DFT results

Compound; Symmetry; Functional; Calculated band gap [eV]
tetragonal Mg2GeSiP4; I-4, No. 82; HSE06; 2.10